4H-SiC (P63mc), Be on Si's site next to interstitial O, 4H polytype, charge -1, Cs symmetry, atom: the defect's O, with 1 C, 1 Si and 1 Be as neighbours by r²SCAN -> single-atom (Einstein) wavenumber (stiffest axis, with all other atoms held) 917 cm-1, single-atom (Einstein) wavenumber (middle axis, with all other atoms held) 617 cm-1, single-atom (Einstein) wavenumber (softest axis, with all other atoms held) 321 cm-1
C (Fd-3m), N on C's site, charge -1, C3v symmetry, atom: the defect's N, with 3 C as neighbours by r²SCAN -> single-atom (Einstein) wavenumber (stiffest axis, with all other atoms held) 1020 cm-1, single-atom (Einstein) wavenumber (middle axis, with all other atoms held) 1003 cm-1, single-atom (Einstein) wavenumber (softest axis, with all other atoms held) 690 cm-1
monoclinic ZrO2 (P21/c), C on O's site next to N on O's site, charge +1, at a 3-fold site of O, C1 symmetry, atom: the defect's C, with 1 N and 4 Zr as neighbours by r²SCAN -> single-atom (Einstein) wavenumber (stiffest axis, with all other atoms held) 1156 cm-1, single-atom (Einstein) wavenumber (middle axis, with all other atoms held) 473 cm-1, single-atom (Einstein) wavenumber (softest axis, with all other atoms held) 433 cm-1
zinc blende BN, (V_{B}–C_{B}) defect complex, charge 0, Cs symmetry, atom: the defect's C, with 4 N as neighbours by HSE06 at r2SCAN's lattice -> single-atom (Einstein) wavenumber (stiffest axis, with all other atoms held) 1047 cm-1
cubic CdTe, (Na_{Cd}–Cl_{Te}) defect complex, charge 0, C3v symmetry, atom: the defect's Cl, with 1 Na and 3 Cd as neighbours by r²SCAN (remark: the cell may be too small) -> single-atom (Einstein) wavenumber (stiffest axis, with all other atoms held) 142 cm-1, single-atom (Einstein) wavenumber (middle axis, with all other atoms held) 107 cm-1, single-atom (Einstein) wavenumber (softest axis, with all other atoms held) 103 cm-1
alpha-Al2O3 (R-3c), interstitial O next to interstitial O, charge +2, C1 symmetry, atom: the defect's O with the shorter distance to its nearest O, with 1 O and 1 Al as neighbours by r²SCAN -> single-atom (Einstein) wavenumber (stiffest axis, with all other atoms held) 838 cm-1, single-atom (Einstein) wavenumber (middle axis, with all other atoms held) 537 cm-1, single-atom (Einstein) wavenumber (softest axis, with all other atoms held) 397 cm-1
HfO2 (Pca21), N on O's site next to interstitial H, charge +2, at a 3-fold site of O, C1 symmetry, atom: the defect's H, with 1 N as neighbours by r²SCAN -> single-atom (Einstein) wavenumber (stiffest axis, with all other atoms held) 3318 cm-1, single-atom (Einstein) wavenumber (middle axis, with all other atoms held) 1318 cm-1, single-atom (Einstein) wavenumber (softest axis, with all other atoms held) 861 cm-1
ZB GaAs, (Li_{i}–Ga_{As}) defect complex, charge 0, Cs but nearly C3v symmetry, atom: the defect's Li, with 7 Ga and 3 As as neighbours by r²SCAN (remark: a nearby empty level may soften the modes too much) -> single-atom (Einstein) wavenumber (stiffest axis, with all other atoms held) 381 cm-1, single-atom (Einstein) wavenumber (middle axis, with all other atoms held) 347 cm-1, single-atom (Einstein) wavenumber (softest axis, with all other atoms held) 342 cm-1